monoclinic ZrAsO4 [Cm], n-type carriers / r2SCAN+SOC / thermoelectric power (TEP) at 600 K with doping of 1e+18 per cubic centimetre: -705 μV K⁻¹ / thermoelectric power (TEP) at 600 K with doping of 1e+19 per cubic centimetre: -507 μV K⁻¹ / thermoelectric power (TEP) at 600 K with doping of 1e+20 per cubic centimetre: -311 μV K⁻¹ / thermoelectric power (TEP) at 600 K with doping of 1e+21 per cubic centimetre: -129 μV K⁻¹
orthorhombic Ca2InN [Cmcm] / HSE06+SOC / intrinsic electron or hole concentration at 300 K: 9.5e+20 per cm³ / intrinsic electron or hole concentration at 600 K: 9.9e+20 per cm³ / intrinsic electron or hole concentration at 900 K: 1e+21 per cm³
tetragonal Sc2Ni2Sn [P4/mbm] / r²SCAN / rms electron speed at EF: 0.41 ×10⁶ m/s / ħω_ln: 16 meV / λ-weighted rms phonon frequency √⟨ω²⟩: 19 meV / product λ⟨ω²⟩ of electron-phonon coupling strength and mean-square phonon energy: 160 meV² / phonon energy at which the cumulative electron-phonon coupling λ(ω) reaches half its total: 16 meV / maximum phonon energy: 32 meV
monoclinic Cs2SiSe4 [C2/m] / r2SCAN+rVV10 / isochoric specific heat capacity (298 K): 0.269 J/(g K)
La4As2O4S5 [P1], electrons / HSE06+SOC / thermoelectric power (TEP) at 900 K with doping of 1e+18 per cubic centimetre: -750 μV K⁻¹ / thermoelectric power (TEP) at 900 K with doping of 1e+19 per cubic centimetre: -552 μV K⁻¹ / thermoelectric power (TEP) at 900 K with doping of 1e+20 per cubic centimetre: -353 μV K⁻¹ / thermoelectric power (TEP) at 900 K with doping of 1e+21 per cubic centimetre: -151 μV K⁻¹
monoclinic barium orthotitanate [P21/c], hole carriers / HSE06+SOC / thermoelectric power (TEP) at 600 K with doping of 1e+18 per cubic centimetre: 722 μV K⁻¹ / thermoelectric power (TEP) at 600 K with doping of 1e+19 per cubic centimetre: 523 μV K⁻¹ / thermoelectric power (TEP) at 600 K with doping of 1e+20 per cubic centimetre: 326 μV K⁻¹ / thermoelectric power (TEP) at 600 K with doping of 1e+21 per cubic centimetre: 141 μV K⁻¹
monoclinic ordered Ga0.75Al0.25N [Cm] / r²SCAN / largest thickness-shear coupling k²: 2.6 % / largest effective e31 of a substrate-clamped film: 0.68 C/m2 / highest figure of merit for piezoelectric energy harvesting: 5.0 GPa
SnGeTe2 [R3m] / r2SCAN+SOC (remark: The undoped crystal's own electrons and holes change the coefficient by 10 μV/K or more up to 10¹⁹ per cm³ at 300 K, up to 10²⁰ at 600 K and up to 10²⁰ at 900 K, and the second set's often at heavier doping and lower temperature too. Those values, of which some even have their sign reversed, hang on the overlap, and on giving electrons and holes the same relaxation time. r2SCAN can close a real gap. HSE06 gives these bands a gap of 0.05 eV) / intrinsic conductivity normalised by the relaxation time τ at 300 K: 4.6 ×10¹⁸ per Ω m s / intrinsic conductivity normalised by the relaxation time τ at 600 K: 9.1 ×10¹⁸ per Ω m s / intrinsic conductivity normalised by the relaxation time τ at 900 K: 15 ×10¹⁸ per Ω m s
tetragonal praseodymium oxyiodide [P4/nmm], hole carriers / HSE06 / thermoelectric power (TEP) at 600 K with doping of 1e+18 per cubic centimetre: 733 μV K⁻¹ / thermoelectric power (TEP) at 600 K with doping of 1e+19 per cubic centimetre: 534 μV K⁻¹ / thermoelectric power (TEP) at 600 K with doping of 1e+20 per cubic centimetre: 338 μV K⁻¹ / thermoelectric power (TEP) at 600 K with doping of 1e+21 per cubic centimetre: 158 μV K⁻¹
NaP2 [C2/m], at 300 K / r²SCAN / lattice thermal conductivity: 3.2 W/mK / κ_lat without phonon-isotope scattering: 3.2 W/mK / lattice thermal conductivity at a grain size of 100 nm: 2.7 W/mK / lattice component of thermal diffusivity: 1.9 mm²/s / CV/V: 1.72 MJ/(m³ K) / anharmonic linewidth/frequency (heat-capacity-weighted, %): 3.0
monoclinic SrNi2O4 [P21/m], for T = 600 K / r2SCAN+U / a-axis phonon thermal conductivity κph: 4.0 W/mK / lattice contribution to the b-axis thermal conductivity: 1.8 W/mK / lattice thermal conductivity along the c axis: 2.7 W/mK
orthorhombic Bi2SeS2 [Immm] / r2SCAN+SOC (remark: The undoped crystal's own electrons and holes change the coefficient by 10 μV/K or more up to 10¹⁹ per cm³ at 600 K and up to 10²⁰ at 900 K, and the second set's often at heavier doping and lower temperature too. Those values, of which some even have their sign reversed, hang on the gap, and on giving electrons and holes the same relaxation time. r2SCAN usually makes a gap too narrow. HSE06 gives these bands a gap of 0.41 eV) / Seebeck coefficient α at 300 K without doping: 6 μV K⁻¹ / Seebeck coefficient α at 600 K without doping: -43 μV K⁻¹ / Seebeck coefficient α at 900 K without doping: -69 μV K⁻¹
cubic Ca8PtN4 [F-43m], for T = 300 K / r²SCAN / wavenumber below which vibrational modes carry 50% of the heat current: 88 cm⁻¹ / wavenumber below which vibrational modes carry 90% of the heat current: 219 cm⁻¹
rhombohedral BaMg2(AsO4)2 [R-3], for T = 600 K / r²SCAN / a-axis phonon thermal conductivity κph: 2.3 W/mK / lattice contribution to the b-axis thermal conductivity: 2.3 W/mK / lattice thermal conductivity along the c axis: 1.1 W/mK
Ba2Sr2As2O [I4/mmm], holes / r2SCAN+SOC (remark: The undoped crystal's own electrons and holes change the coefficient by 10 μV/K or more up to 10¹⁸ per cm³ at 900 K, and the second set's often at heavier doping and lower temperature too. Those values hang on the gap, and on giving electrons and holes the same relaxation time. r2SCAN usually makes a gap too narrow. HSE06 gives these bands a gap of 1.07 eV) / thermoelectric power (TEP) at 300 K with doping of 1e+18 per cubic centimetre: 386 μV K⁻¹ / thermoelectric power (TEP) at 300 K with doping of 1e+19 per cubic centimetre: 199 μV K⁻¹ / thermoelectric power (TEP) at 300 K with doping of 1e+20 per cubic centimetre: 70 μV K⁻¹ / thermoelectric power (TEP) at 300 K with doping of 1e+21 per cubic centimetre: 39 μV K⁻¹
monoclinic LuBiO4 [C2/c], n-type carriers / HSE06+SOC / thermoelectric power (TEP) at 600 K with doping of 1e+18 per cubic centimetre: -445 μV K⁻¹ / thermoelectric power (TEP) at 600 K with doping of 1e+19 per cubic centimetre: -251 μV K⁻¹ / thermoelectric power (TEP) at 600 K with doping of 1e+20 per cubic centimetre: -93 μV K⁻¹
C15 TaV2 [Fd-3m] / r²SCAN / root-mean-square displacement of Ta along one axis at 0 K: 0.029 angstrom / root-mean-square displacement of V along one axis at 0 K: 0.041 angstrom
zinc-blende GaP [F-43m] / r²SCAN / direction-averaged coefficient of linear thermal expansion (CLTE) at 300 K: 5.2 ×10⁻⁶ K⁻¹ / average linear thermal expansion coefficient between 300 and 1000 K: 6.1 ×10⁻⁶ K⁻¹ / αL (full QHA, 300 K): 5.3 ×10⁻⁶ K⁻¹ / thermodynamic Gruneisen parameter (300 K): 0.76 / isochoric temperature derivative of pressure at 300 K: 1.4 MPa/K / relative volume increase due to zero-point motion: 0.46 % of volume [measured: linear thermal expansion coefficient 5.3 10⁻⁶/K (zincblende, 300 K), Grüneisen parameter 0.76 (high-temperature value, thermal expansion)]
hexagonal ThRh2 [P63/mmc], n-type carriers / r2SCAN+SOC (remark: The undoped crystal's own electrons and holes change the coefficient by 10 μV/K or more up to 10²¹ per cm³ at 300 K, up to 10²¹ at 600 K and up to 10²¹ at 900 K, and the second set's often at heavier doping and lower temperature too. Those values hang on the overlap, and on giving electrons and holes the same relaxation time. HSE06 gives these bands no gap) / thermoelectric power (TEP) at 600 K with doping of 1e+18 per cubic centimetre: -5 μV K⁻¹ / thermoelectric power (TEP) at 600 K with doping of 1e+19 per cubic centimetre: -5 μV K⁻¹ / thermoelectric power (TEP) at 600 K with doping of 1e+20 per cubic centimetre: -6 μV K⁻¹ / thermoelectric power (TEP) at 600 K with doping of 1e+21 per cubic centimetre: -18 μV K⁻¹
monoclinic C16H14K2N6O5 [C2] / r2SCAN+rVV10 and r2SCAN (remark: signs depend on the cell's orientation) / e14: -0.04 C/m2 / e16: 0.03 C/m2 / e21: -0.03 C/m2 / e22: -0.05 C/m2 / e23: 0.06 C/m2 / e25: 0.04 C/m2
α-neptunium / PBEsol+SOC / Tc with μ* = 0.10: 0.36 K / Tc with μ* = 0.16: 0.00 K
monoclinic AgSc(CO3)2 [C2/c] / r²SCAN / static dielectric constant κ: 10.5
1T-TiS2 [P-3m1] / r2SCAN+rVV10 / specific heat capacity at 300 K: 0.608 J/(g K)
Ni3Sn [P63/mmc], at 300 K / r²SCAN / median MFP of heat-carrying phonons: 12 nm / median speed of heat-carrying phonons: 2.5 km/s / median phonon lifetime (heat-carrying modes): 4.5 ps